Relaxed structures from a DFT study of interstitial Ag near the interface of amorphous Al2O3 on amorphous InGaZn4O7

They can include metastable forms and reference structures, such as a clean host or a free molecule. Learned potentials proposed many of the starting structures, and made any amorphous part.

A periodic cell (AgAl52Ga11In11O155Zn44, charge +3), relaxed in HSE06:
274
Lattice="11 0 0 0 11 0 0 0 25.5228" pbc="T T T"
Al 3.616 1.349 0.005
Zn 3.546 4.372 0.037
Zn 0.552 1.346 0.137
O 5.497 3.872 0.157
O 8.556 7.747 0.175
Al 10.676 4.582 0.338
Zn 2.235 6.962 0.358
Zn 10.511 7.896 0.427
Zn 5.093 8.652 0.383
Ga 6.651 0.494 0.488
O 7 9.725 0.568
In 7.572 5.828 0.663
O 3.202 8.834 0.764
Zn 8.622 2.318 1.372
O 2.987 5.597 1.419
O 6.023 7.202 1.423
O 3.941 1.873 1.667
O 10.436 1.573 1.792
O 7.77 3.997 2.044
O 6.876 1.376 2.081
O 10.848 4.47 2.131
O 0.881 7.59 2.091
In 7.749 8.448 2.099
In 5.722 3.192 2.215
Zn 4.457 6.524 2.339
Zn 1.356 5.688 2.554
O 8.7 6.611 2.585
Zn 2.369 8.888 2.581
Zn 10.693 10.893 2.692
O 9.545 9.358 2.919
Ga 3.068 0.964 3.014
O 1.682 10.69 2.986
Zn 0.344 2.774 3.143
O 4.889 4.873 3.255
Zn 10.477 7.678 3.488
In 8.968 4.809 3.603
O 3.801 7.91 3.599
O 6.972 9.594 3.614
Zn 6.322 0.636 3.801
O 2.18 2.422 3.818
O 4.405 10.993 3.813
O 5.495 2.531 4.327
O 1.958 5.443 4.432
Zn 5.277 8.981 4.359
In 3.476 3.86 4.558
Ga 8.669 10.018 4.554
O 10.3 0.174 4.721
O 10.224 3.384 4.7
Zn 5.802 5.71 4.745
O 0.951 8.41 4.831
O 9.977 6.325 5.033
Zn 2.604 7.283 5.022
Zn 1.084 10.373 4.979
O 7.605 4.995 5.249
O 7.691 0.446 5.286
O 6.389 7.361 5.461
Zn 4.288 0.478 5.688
In 0.392 4.848 5.735
Zn 9.423 1.587 5.803
Ga 8.164 6.872 5.834
O 8.942 8.662 5.787
O 4.657 4.66 6.027
O 2.403 0.226 6.144
In 6.446 3.236 6.103
O 5.111 9.72 6.181
In 10.786 7.98 6.536
O 1.789 3.612 6.711
O 3.234 7.684 6.813
Zn 6.675 10.787 6.83
Zn 1.506 1.705 6.878
O 5.396 1.463 6.99
Zn 5.249 7.997 7.026
O 8.176 2.429 7.075
Zn 2.796 9.585 7.302
O 0.547 6.189 7.437
O 10.725 1.467 7.537
O 0.825 9.334 7.639
O 8.7 6.886 7.687
Zn 4.682 5.1 7.909
O 6.249 4.011 8.156
Zn 2.284 6.843 8.251
Zn 9.669 2.826 8.404
O 5.654 6.757 8.422
Zn 4.202 1.22 8.492
Ga 1.974 3.86 8.546
O 6.993 9.928 8.507
Zn 0.071 10.832 8.528
Zn 6.934 2.257 8.649
Zn 7.344 5.601 8.616
O 3.846 10.327 8.787
O 2.596 2.175 8.957
Zn 10.305 5.737 8.982
In 8.319 8.472 9.046
O 3.149 5.158 9.104
O 8.832 4.451 9.176
O 0.459 4.081 9.511
O 9.588 10.037 9.671
O 5.66 1.398 9.882
O 2.303 7.707 9.942
O 8.592 1.98 10.017
Zn 5.707 10.293 9.973
O 1.188 0.012 10.198
Zn 5.592 7.229 10.278
O 7.56 7.094 10.39
O 10.37 7.061 10.431
In 2.835 9.647 10.474
Ga 8.508 0.258 10.604
Ga 8.424 3.682 10.848
In 2.182 1.724 10.985
O 4.752 8.853 10.982
Zn 3.485 5.14 11.126
Ga 1.031 7.243 11.142
Zn 10.892 10.016 11.239
O 6.662 3.806 11.339
Ga 5.433 2.425 11.357
O 7.135 10.394 11.354
Zn 0.415 4.346 11.465
O 3.767 3.225 11.606
O 3.474 0.265 11.736
O 9.565 4.756 11.782
Zn 8.893 6.82 11.8
O 4.937 6.194 11.901
O 0.629 2.514 12.136
O 1.731 5.767 12.119
O 1.01 8.778 12.131
O 9.597 0.134 12.187
Zn 6.387 5.203 12.699
Zn 4.723 8.068 12.673
Ga 10.138 1.691 12.992
Zn 7.926 9.931 13.015
O 5.62 1.544 13.091
O 8.541 2.625 13.125
Al 4.056 0.561 13.344
O 8.966 8.338 13.355
O 7.974 6 13.507
Zn 9.249 4.562 13.71
Zn 10.875 8.58 13.773
Zn 4.217 3.27 13.889
Al 2.034 6.077 13.973
O 3.231 7.529 14.019
O 3.06 1.721 14.099
O 6.192 8.299 14.122
Ga 7.056 2.256 14.152
Zn 1.416 2.717 14.196
O 6.143 3.94 14.287
O 2.804 4.524 14.341
O 4.197 10.061 14.301
O 0.52 6.876 14.441
O 10.974 1.334 14.519
O 10.858 4.068 14.485
Al 7.898 7.411 14.635
O 1.179 9.772 14.717
O 7.166 10.637 14.675
Al 2.768 9.086 14.919
Ag 5.002 6.995 15.055
Al 5.692 9.873 15.348
Al 0.284 0.028 15.584
O 6.651 6.375 15.779
O 7.75 1.867 15.854
Al 5.992 4.556 16.017
O 9.662 10.354 15.968
Al 8.098 0.158 16.078
O 4.6 3.193 16.143
O 8.89 7.72 16.064
Al 10.88 3.901 16.202
Al 2.984 4.317 16.22
O 4.443 5.563 16.223
Al 0.453 6.727 16.203
O 1.548 3.205 16.319
O 2.051 5.993 16.276
O 3.139 8.673 16.541
O 5.322 0.21 16.599
O 10.321 5.518 16.787
O 6.15 8.876 16.759
O 7.547 4.297 16.868
Al 9.718 8.911 17.019
O 0.882 0.522 17.074
O 0.379 8.27 17.081
Al 4.851 1.807 17.203
O 9.873 2.993 17.243
Al 8.029 2.642 17.518
Al 1.611 1.953 17.604
Al 8.733 5.424 17.612
Al 3.408 6.286 17.655
Al 1.969 8.758 17.845
O 7.699 10.915 17.781
O 3.287 1.533 17.988
Al 6.368 7.582 17.986
O 3.151 4.564 18.058
Al 6.031 10.28 18.052
O 6.213 2.482 18.189
O 4.989 6.592 18.507
O 7.725 6.585 18.474
O 2.403 7.269 18.66
O 9.5 9.431 18.696
O 2.239 10.082 18.922
O 8.823 1.877 19.014
O 1.083 2.906 18.981
Al 10.21 3.07 19.14
O 9.137 4.568 19.151
O 5.978 8.878 19.185
Al 8.949 0.124 19.264
O 5.119 0.229 19.359
Al 3.344 0.394 19.352
Al 2.517 4.115 19.654
Al 5.762 3.097 19.77
O 6.444 4.707 20.081
O 1.112 5.308 20.059
Al 5.171 5.922 20.15
Al 9.994 8.518 20.099
O 3.97 3.031 20.179
Al 8.131 5.617 20.193
O 0.715 8.423 20.197
O 10.669 0.265 20.288
Al 1.967 6.99 20.366
O 9.232 7.034 20.439
Al 1.174 10.163 20.482
O 3.552 5.535 20.648
Al 5.012 8.634 20.649
O 7.778 10.812 20.581
Al 6.147 0.349 20.947
O 2.434 0.45 20.86
O 10.495 3.044 20.964
O 3.294 8.314 21.006
O 5.978 2.085 21.194
O 5.848 7.151 21.22
Al 0.512 4.405 21.43
Al 10.744 1.442 21.693
O 9.52 9.185 21.673
O 5.266 10.002 21.676
Al 4.335 2.593 21.909
O 2.133 3.793 21.997
O 8.368 5.555 22.032
O 1.814 6.629 22.149
Al 9.006 7.307 22.198
Al 8.428 10.492 22.252
O 0.934 10.091 22.401
O 9.235 1.135 22.54
Al 3.256 5.324 22.522
Al 2.34 0.329 22.643
O 3.98 1.129 22.814
O 4.703 4.079 22.831
Al 2.964 8.053 22.774
O 6.834 0.319 22.973
O 1.059 1.637 22.953
O 10.755 4.83 22.976
O 7.617 7.935 23.021
Al 5.963 7.212 23.122
O 4.199 6.808 23.17
O 10.42 7.489 23.276
O 7.541 3.39 23.4
Al 8.935 4.593 23.359
Al 10.611 9.303 23.399
Al 5.051 10.543 23.41
Al 7.886 1.672 23.535
O 3.249 9.827 23.494
Al 0.796 6.352 23.665
Al 1.625 3.28 23.755
O 8.961 9.947 23.913
Al 6.034 4.22 24.014
O 2.256 5.079 24.079
O 5.74 8.86 24.093
O 6.534 5.875 24.228
O 1.914 7.859 24.224
Al 7.699 8.884 24.56
O 3.004 2.735 24.729
Al 2.11 9.562 25.005
O 5.046 0.394 25.092
O 0.386 3.178 25.091
O 9.063 4.734 25.137
O 0.29 9.53 25.108
O 8.007 1.474 25.252
O 2.17 0.322 25.45
O 0.335 6.146 25.432

A periodic cell (AgAl52Ga11In11O155Zn44, charge +2, net moment 1 μB), relaxed in HSE06:
274
Lattice="11 0 0 0 11 0 0 0 25.5228" pbc="T T T"
Al 3.643 1.342 -0.002
Zn 3.566 4.368 0.025
Zn 0.582 1.347 0.137
O 5.519 3.872 0.162
O 8.58 7.747 0.177
Al 10.707 4.575 0.324
Zn 2.26 6.964 0.362
Zn 10.535 7.887 0.414
Zn 5.113 8.646 0.38
Ga 6.67 0.492 0.493
O 7.025 9.723 0.572
In 7.599 5.826 0.67
O 3.221 8.834 0.767
Zn 8.64 2.317 1.377
O 3.007 5.59 1.414
O 6.038 7.202 1.423
O 3.962 1.868 1.66
O 10.454 1.567 1.785
O 7.785 3.989 2.048
O 6.894 1.368 2.091
O 10.871 4.464 2.113
O 0.891 7.587 2.09
In 7.763 8.447 2.106
In 5.739 3.189 2.225
Zn 4.475 6.517 2.341
Zn 1.369 5.683 2.547
O 8.698 6.598 2.571
Zn 2.378 8.891 2.583
Zn 10.694 10.893 2.702
O 9.553 9.354 2.936
Ga 3.078 0.964 3.007
O 1.686 10.693 2.983
Zn 0.347 2.779 3.143
O 4.901 4.869 3.265
Zn 10.493 7.676 3.495
In 8.965 4.811 3.617
O 3.811 7.906 3.593
O 6.98 9.591 3.623
Zn 6.331 0.635 3.819
O 2.191 2.431 3.788
O 4.411 10.998 3.812
O 5.521 2.526 4.332
O 1.961 5.448 4.429
Zn 5.287 8.968 4.374
In 3.47 3.859 4.559
Ga 8.668 10.015 4.575
O 10.29 0.179 4.731
O 10.229 3.392 4.69
Zn 5.797 5.712 4.773
O 0.962 8.422 4.827
O 9.974 6.326 5.021
Zn 2.615 7.286 5.023
Zn 1.082 10.392 4.988
O 7.686 0.429 5.33
O 7.602 4.995 5.262
O 6.388 7.363 5.49
Zn 4.287 0.489 5.69
In 0.393 4.847 5.735
O 8.946 8.653 5.798
Zn 9.428 1.564 5.869
Ga 8.164 6.866 5.861
O 4.646 4.649 6.025
O 2.402 0.243 6.133
In 6.447 3.222 6.124
O 5.086 9.719 6.172
In 10.797 8.007 6.534
O 1.775 3.599 6.712
O 3.237 7.688 6.81
Zn 6.649 10.769 6.867
O 5.387 1.455 7.001
Zn 1.514 1.679 6.97
O 8.197 2.457 7.108
Zn 5.278 8.036 7.087
Zn 2.803 9.591 7.277
O 0.524 6.208 7.412
O 10.711 1.457 7.578
O 0.817 9.384 7.623
O 8.678 6.868 7.712
Zn 4.64 5.086 7.905
O 6.212 4.005 8.156
Zn 2.269 6.836 8.225
O 5.601 6.729 8.444
Zn 4.196 1.24 8.533
Zn 9.707 2.851 8.487
O 6.907 9.765 8.478
Ga 1.936 3.833 8.558
Zn 0.066 10.835 8.599
Zn 6.971 2.295 8.681
Zn 7.287 5.604 8.657
O 3.849 10.326 8.759
Zn 10.211 5.761 8.918
O 2.535 2.141 8.97
O 3.09 5.161 9.079
In 8.348 8.455 9.122
O 8.758 4.458 9.236
O 0.361 4.081 9.432
O 9.552 10.083 9.704
O 5.694 1.41 9.873
O 2.227 7.737 9.896
Zn 5.685 10.266 9.979
O 8.586 2.011 10.08
O 1.187 0.012 10.276
Zn 5.551 7.206 10.303
O 7.508 7.089 10.428
O 10.268 7.107 10.35
In 2.838 9.639 10.441
Ga 8.486 0.292 10.677
Ga 8.367 3.71 10.923
O 4.723 8.816 10.996
In 2.184 1.727 11.113
Zn 3.441 5.162 11.097
Ga 0.932 7.276 11.068
Ga 5.386 2.457 11.328
Zn 10.865 10.066 11.323
O 6.601 3.846 11.373
Zn 0.313 4.366 11.399
O 7.101 10.391 11.355
O 3.724 3.255 11.459
O 3.621 0.256 11.58
O 9.494 4.845 11.83
Zn 8.822 6.84 11.848
O 4.88 6.179 11.926
O 1.645 5.777 12.015
O 0.494 2.55 12.06
O 0.905 8.736 12.144
O 9.548 0.146 12.245
Zn 4.761 8.055 12.726
Zn 6.288 5.189 12.785
Ga 10.074 1.73 13.01
Zn 7.812 9.857 13.037
O 5.536 1.638 13.11
O 8.467 2.65 13.106
Al 4.029 0.57 13.235
O 8.93 8.303 13.356
O 2.83 1.728 13.633
O 7.848 6.004 13.625
Zn 9.155 4.605 13.76
Al 2.026 6.116 13.823
Zn 10.828 8.515 13.819
O 3.102 7.606 13.875
Zn 4.151 3.207 13.975
O 6.228 8.414 14.112
Ga 7.025 2.229 14.197
Zn 1.334 2.805 14.174
O 2.727 4.549 14.279
O 4.16 10.136 14.26
O 6.159 3.934 14.42
O 10.933 1.372 14.522
O 10.74 4.049 14.509
O 0.542 6.822 14.477
O 7.138 10.78 14.642
Al 7.821 7.456 14.712
O 1.118 9.789 14.679
Al 2.723 9.125 14.826
Ag 4.83 7.089 15.183
Al 5.682 9.903 15.297
Al 0.264 0.057 15.565
O 7.789 1.891 15.878
O 4.196 2.883 15.934
Al 6.208 4.808 16.001
O 6.678 6.555 15.995
O 9.655 10.367 15.978
Al 8.091 0.171 16.087
O 8.945 7.745 16.059
Al 10.835 3.882 16.22
Al 2.981 4.259 16.198
Al 0.557 6.69 16.237
O 1.488 3.209 16.314
O 4.52 5.341 16.26
O 2.152 5.976 16.36
O 3.158 8.756 16.444
O 5.308 0.206 16.594
O 6.232 8.948 16.715
O 10.392 5.516 16.836
O 7.656 4.337 16.886
O 0.895 0.528 17.05
Al 9.782 8.915 17.016
Al 4.762 1.79 17.142
O 0.441 8.252 17.087
O 9.875 2.966 17.295
Al 8.024 2.653 17.524
Al 1.607 1.96 17.612
Al 8.818 5.459 17.665
Al 3.473 6.138 17.698
Al 6.421 7.527 17.838
Al 2.058 8.732 17.801
O 7.706 10.951 17.798
O 3.266 1.511 18.045
Al 6.044 10.265 18.023
O 6.134 2.553 18.085
O 3.163 4.441 18.096
O 5.061 6.524 18.471
O 7.78 6.6 18.514
O 2.517 7.26 18.645
O 9.535 9.438 18.693
O 2.269 10.047 18.909
O 1.07 2.879 19.015
O 8.774 1.9 19.062
O 5.966 8.826 19.107
Al 10.203 3.059 19.167
O 9.191 4.588 19.195
Al 8.952 0.131 19.255
O 5.15 0.206 19.359
Al 3.371 0.352 19.353
Al 5.758 3.087 19.723
Al 2.522 4.062 19.696
O 1.144 5.316 20.049
O 6.477 4.679 20.078
Al 5.222 5.911 20.13
Al 10.026 8.517 20.096
O 3.993 3.006 20.217
Al 8.149 5.632 20.202
O 0.749 8.406 20.195
O 10.696 0.27 20.282
Al 2.017 6.988 20.343
O 9.286 7.028 20.462
Al 1.199 10.148 20.465
O 3.601 5.527 20.643
Al 5.058 8.618 20.609
O 7.808 10.78 20.584
Al 6.177 0.327 20.92
O 2.466 0.413 20.856
O 10.497 3.049 20.994
O 3.341 8.306 20.998
O 6.038 2.069 21.149
O 5.896 7.14 21.207
Al 0.509 4.43 21.416
Al 10.774 1.439 21.691
O 9.561 9.185 21.678
O 5.32 9.972 21.665
Al 4.426 2.567 21.908
O 2.129 3.811 21.97
O 8.373 5.566 22.044
O 1.851 6.631 22.138
Al 9.042 7.309 22.206
Al 8.455 10.482 22.254
O 0.964 10.084 22.401
O 9.268 1.123 22.547
Al 3.287 5.316 22.5
Al 2.376 0.314 22.631
O 4.03 1.108 22.798
O 4.736 4.059 22.835
Al 3.003 8.043 22.761
O 1.103 1.629 22.938
O 6.863 0.315 22.977
O 10.768 4.855 22.97
O 7.648 7.942 23.02
Al 5.999 7.206 23.108
O 4.237 6.796 23.16
O 10.452 7.493 23.289
O 7.566 3.384 23.404
Al 8.954 4.596 23.357
Al 10.64 9.305 23.395
Al 5.09 10.531 23.397
Al 7.917 1.665 23.537
O 3.285 9.819 23.488
Al 1.66 3.271 23.729
Al 0.833 6.352 23.655
O 8.99 9.944 23.919
Al 6.062 4.219 24.02
O 2.288 5.068 24.063
O 5.77 8.852 24.096
O 6.565 5.874 24.231
O 1.956 7.851 24.219
Al 7.724 8.884 24.563
O 3.035 2.724 24.712
Al 2.139 9.556 24.995
O 5.072 0.386 25.088
O 0.415 3.172 25.067
O 9.088 4.731 25.136
O 0.322 9.522 25.105
O 8.027 1.472 25.257
O 2.196 0.318 25.442
O 0.371 6.14 25.425

A periodic cell (AgAl52Ga11In11O155Zn44, charge +2, net moment 1 μB), relaxed in HSE06:
274
Lattice="11 0 0 0 11 0 0 0 25.5228" pbc="T T T"
Al 3.627 1.345 0.028
Zn 3.587 4.395 0.029
O 5.533 3.894 0.146
Zn 0.563 1.343 0.166
O 8.563 7.752 0.175
Al 10.699 4.589 0.327
Zn 2.264 6.959 0.329
Zn 10.526 7.905 0.399
Zn 5.101 8.64 0.362
Ga 6.653 0.499 0.487
In 7.572 5.824 0.637
O 7.007 9.728 0.572
O 3.211 8.833 0.761
Zn 8.62 2.314 1.389
O 3.001 5.612 1.419
O 6.025 7.198 1.42
O 3.973 1.852 1.69
O 10.431 1.566 1.809
O 7.77 4.004 2.042
O 6.878 1.364 2.093
O 10.867 4.482 2.111
O 0.864 7.605 2.091
In 7.744 8.449 2.107
In 5.728 3.195 2.227
Zn 4.465 6.528 2.363
Zn 1.359 5.706 2.547
O 8.704 6.614 2.595
Zn 2.365 8.887 2.579
Zn 10.671 10.904 2.749
Ga 3.066 0.958 3.032
O 9.524 9.36 2.961
O 1.672 10.684 3.015
Zn 0.328 2.8 3.144
O 4.873 4.867 3.277
Zn 10.459 7.666 3.494
In 8.927 4.821 3.633
O 3.787 7.908 3.62
O 6.953 9.567 3.646
Zn 6.298 0.637 3.829
O 2.17 2.426 3.794
O 4.386 10.993 3.863
O 5.529 2.533 4.326
O 1.929 5.456 4.439
Zn 5.277 8.943 4.422
In 3.431 3.861 4.576
Ga 8.64 9.996 4.6
O 10.199 3.412 4.676
O 10.272 0.154 4.771
Zn 5.772 5.678 4.796
O 0.922 8.399 4.851
Zn 1.069 10.36 5.005
O 9.929 6.34 5.081
Zn 2.589 7.293 5.053
O 7.662 0.425 5.336
O 7.578 4.992 5.297
O 6.339 7.332 5.54
In 0.36 4.839 5.739
Zn 4.218 0.391 5.751
Zn 9.395 1.515 5.929
Ga 8.122 6.865 5.906
O 8.894 8.653 5.862
O 4.603 4.644 6.048
In 6.413 3.174 6.132
O 2.348 0.16 6.218
O 5.089 9.671 6.236
In 10.763 7.982 6.556
O 1.731 3.556 6.684
O 3.197 7.665 6.859
Zn 6.63 10.769 6.869
O 5.338 1.419 7.004
Zn 1.453 1.63 6.998
O 8.169 2.462 7.134
Zn 5.203 7.956 7.117
O 0.488 6.169 7.442
Zn 2.72 9.553 7.468
O 10.656 1.398 7.614
O 0.764 9.28 7.738
O 8.571 6.868 7.802
Zn 4.582 5.044 7.943
O 6.143 3.942 8.144
Zn 2.222 6.798 8.273
Zn 4.168 1.21 8.539
Zn 9.667 2.842 8.524
Ga 1.89 3.806 8.526
O 5.609 6.688 8.539
O 6.918 9.903 8.539
Zn 7.242 5.488 8.589
Zn 6.943 2.278 8.742
Zn 0.03 10.783 8.666
O 2.494 2.106 8.911
O 3.764 10.327 8.918
Zn 10.183 5.73 8.961
O 3.048 5.085 9.12
In 8.238 8.486 9.155
O 8.699 4.485 9.337
O 0.297 3.983 9.393
O 9.5 10.056 9.762
O 5.628 1.401 9.935
O 2.5 7.628 9.959
Zn 5.661 10.345 9.966
O 8.522 2.012 10.055
O 10.456 7.081 10.335
Zn 5.256 7.172 10.35
O 1.149 10.943 10.3
Ga 8.523 0.326 10.742
In 2.873 9.592 10.719
O 7.399 7.487 10.789
In 2.126 1.656 10.991
Ga 8.373 3.648 11.063
Ga 1.121 7.226 11.084
O 4.875 8.912 11.075
Zn 3.396 5.039 11.248
O 6.563 3.853 11.342
Zn 0.327 4.353 11.347
Ga 5.359 2.434 11.42
Zn 10.794 9.948 11.398
O 3.658 3.136 11.522
O 7.153 10.465 11.561
O 9.53 4.89 11.829
Zn 9.035 7.014 11.799
O 3.459 0.288 11.874
O 4.901 6.084 11.965
O 1.25 8.795 12.026
O 1.63 5.691 12.07
O 9.694 0.409 12.212
O 0.688 2.627 12.153
Zn 6.454 8.695 12.184
Zn 6.544 5.252 12.701
O 9.523 8.721 12.724
O 8.427 2.639 12.919
Ga 10.163 2.01 13.145
O 5.587 1.646 13.183
Zn 8.41 10.188 13.22
Al 4.091 0.503 13.474
O 8.006 6.246 13.589
Zn 0.171 8.579 13.699
Zn 9.6 5.189 13.777
O 2.763 7.463 13.927
Al 1.78 5.956 14.013
Zn 4.298 3.208 14.146
Ag 4.661 6.635 14.073
O 6.449 8.365 14.102
Ga 7.093 2.417 14.155
Zn 1.556 2.618 14.166
O 2.712 4.404 14.23
O 0.076 6.652 14.17
O 6.178 4.095 14.348
O 0.161 1.191 14.397
O 3.179 1.621 14.379
O 10.552 3.709 14.41
O 4.256 9.956 14.382
O 7.261 10.733 14.635
O 1.291 9.657 14.877
Al 7.643 7.328 14.971
Al 2.882 8.907 14.96
Al 5.857 9.778 15.231
Al 0.358 10.996 15.587
O 7.8 1.936 15.815
O 1.619 5.897 15.909
O 9.13 7.757 15.873
O 4.284 5.745 15.962
Al 0.023 6.75 16.008
O 9.685 10.403 15.951
Al 8.124 0.234 16.069
Al 10.773 3.794 16.139
Al 2.832 4.47 16.135
Al 5.919 4.75 16.096
O 6.703 6.419 16.137
O 4.623 3.305 16.204
O 1.485 3.209 16.261
O 5.381 0.188 16.555
O 10.063 5.4 16.594
O 3.189 8.323 16.594
O 6.471 8.936 16.68
O 7.404 4.204 17.014
Al 9.736 8.971 17.001
O 0.847 0.546 17.097
Al 4.859 1.802 17.133
O 0.337 8.198 17.055
O 9.846 2.908 17.28
Al 3.532 6.531 17.468
Al 1.618 1.978 17.555
Al 7.965 2.569 17.576
Al 8.61 5.327 17.621
O 7.748 0.048 17.784
Al 6.437 7.469 17.77
Al 1.909 8.64 17.84
O 3.294 1.519 17.927
O 3.048 4.784 17.887
Al 6.099 10.266 17.991
O 6.18 2.37 18.223
O 5.068 6.502 18.397
O 7.801 6.607 18.519
O 2.428 7.206 18.651
O 9.481 9.447 18.68
O 2.235 10.035 18.818
O 1.117 2.965 18.919
O 5.92 8.805 19.029
O 8.796 1.924 19.125
Al 10.219 3.076 19.136
Al 3.349 0.333 19.25
O 9.19 4.584 19.161
O 5.111 0.147 19.328
Al 8.958 0.163 19.28
Al 2.521 4.212 19.467
Al 5.751 3.119 19.742
O 3.951 3.141 20.074
O 6.474 4.713 20.066
O 1.151 5.296 20.076
Al 5.209 5.945 20.083
O 0.73 8.418 20.13
Al 10.003 8.528 20.078
Al 8.177 5.643 20.184
O 10.681 0.259 20.258
Al 2.029 6.967 20.352
Al 1.191 10.149 20.416
O 9.29 7.037 20.463
O 3.582 5.598 20.618
Al 5.035 8.662 20.566
O 7.757 10.804 20.568
O 2.453 0.425 20.774
Al 6.115 0.368 20.893
O 10.57 3.017 20.953
O 3.309 8.348 20.974
O 5.888 2.089 21.155
O 5.867 7.181 21.172
Al 0.605 4.35 21.429
Al 10.761 1.416 21.684
O 9.539 9.206 21.66
O 5.295 9.996 21.655
Al 4.22 2.659 21.839
O 2.231 3.749 22.041
O 8.396 5.562 22.035
O 1.847 6.639 22.138
Al 9.033 7.308 22.199
Al 8.408 10.488 22.239
O 0.954 10.089 22.347
O 9.243 1.127 22.524
Al 3.303 5.348 22.506
Al 2.359 0.326 22.572
Al 2.987 8.08 22.745
O 3.958 1.161 22.759
O 4.725 4.1 22.801
O 1.082 1.621 22.939
O 6.837 0.338 22.973
O 10.812 4.811 22.957
O 7.638 7.95 23.004
O 4.224 6.841 23.145
Al 5.983 7.233 23.078
Al 8.98 4.583 23.338
O 10.447 7.498 23.27
O 7.573 3.391 23.386
Al 10.622 9.319 23.363
Al 5.068 10.573 23.381
Al 7.903 1.671 23.534
O 3.261 9.856 23.479
Al 0.828 6.358 23.645
Al 1.662 3.271 23.774
O 8.966 9.951 23.902
Al 6.056 4.226 23.98
O 2.296 5.098 24.079
O 5.761 8.877 24.082
O 6.54 5.89 24.201
O 1.944 7.877 24.206
Al 7.705 8.89 24.555
O 3.027 2.739 24.764
Al 2.126 9.576 24.996
O 5.055 0.412 25.072
O 0.404 3.171 25.09
O 9.088 4.747 25.117
O 0.305 9.544 25.072
O 8.014 1.48 25.256
O 0.359 6.155 25.413
O 2.183 0.319 25.509
